Computed values

crystal, symmetry, case, theory, remark, result
tin(II) tungstate, "P-1, #2", -, the Bethe-Salpeter equation (on r2SCAN's bands), -, binding energy of the lowest singlet exciton by the Bethe-Salpeter equation 0.450 eV; height of the first bright exciton above the lowest singlet 0.000 meV; separation of the lowest singlet from the first that isn't dark 0.000 meV; total oscillator strength of the first bright exciton 1.65 per nm³; best-polarised oscillator strength of the first bright exciton 5.0 per nm³; height of the lowest singlet exciton above the lowest triplet 105.1 meV
TiW(221) slab, "Fd-3m, #227", -, PBEsol, -, surface energy 2.71 J/m²
Mg2HfZr3N6, C2/m, -, r2SCAN, -, computed band gap 0.00 eV
Ge₂AsSe, "R-3m, #166", -, PBEsol, -, bulk modulus 75 GPa
Mg₂ZnSe₆(100) slab, "P2₁/c, #14", alternative termination, r2SCAN+rVV10, -, surface energy 0.46 J/m²
Sn4O7, P2/m, -, Slack's formula on r2SCAN's elastic constants, -, lattice thermal conductivity at 300 K by Slack's formula 3.3 W/(m K)
Li₃La₆ZnIn₃Se₁₆, "R3c, #161", -, r2SCANh, -, volume 26.4 Å³ per atom
Zr₅ReOs₄, "C2/m, #12", -, r2SCAN, -, formation energy -0.57 eV per atom
Y₂BiTe₃(001) slab, "P-4m2, #115", -, r2SCAN+rVV10, -, work function 4.98 eV
Cr3TcBe, R3m, -, r2SCAN, -, bulk modulus 153 GPa
Cs₂Sb, "R-3m, #166", temperature: 300, "Boltzmann equation in PET-MAD, on a structure that the potential relaxed and DFT didn't", -, "mean lattice thermal conductivity at 300 K by the Boltzmann equation in a learned potential 0.43 W/(m K); lattice thermal conductivity in its best direction at 300 K by the Boltzmann equation in a learned potential 0.45 W/(m K); lattice thermal conductivity in its worst direction at 300 K by the Boltzmann equation in a learned potential 0.42 W/(m K); ratio of the best direction's lattice thermal conductivity to the worst's at 300 K by the Boltzmann equation in a learned potential 1.06; mean lattice thermal conductivity with one isotope of each element at 300 K by the Boltzmann equation in a learned potential 0.43 W/(m K); mean width of the phonons, as a share of their frequency, at 300 K by the Boltzmann equation in a learned potential 5.30 %"
Cu₅Te₄, "Pmm2, #25", -, r2SCAN, -, net magnetic moment 0.00 μB per atom
niobium(IV) oxide, "I4₁/amd, #141", -, r2SCAN, -, least plasma energy over polarisations 2.02 eV; ratio of the second-greatest to the greatest of the three principal plasma energies 1; share of sunlight that a flat surface absorbs 39 %; transmittance of daylight through a film 10 nm thick 57 %; plasmonic quality −ε1/ε2 at 633 nm 0.00; reflectance at 633 nm 72 %
TlNbI₃BrCl₂(010) slab, "P1, #1", -, r2SCAN+rVV10, may be polar, surface energy 0.17 J/m²
In₂SbTe, "R-3m, #166", -, r2SCAN+rVV10, -, volume 28.5 Å³ per atom
ordered Hf₀.₇₅Ti₀.₂₅N, "R-3m, #166", -, r2SCAN, -, net magnetic moment 0.00 μB per atom